DFT results

Task: estimate the hybrid DFT (HSE06) result for MnAgZnIn (P4mm, #99).
Answer: net magnetic moment μ 1.0 μB per atom

Q: What does HISS give for full-Heusler Co2FeAl (ε_biax = -3% in the (001) plane)?
A: The net magnetic moment μ is 1.3 μB per atom.
Experiment gives unstrained Co2FeAl (Heusler, Fm-3m) a saturation moment per atom of 1.3 μB.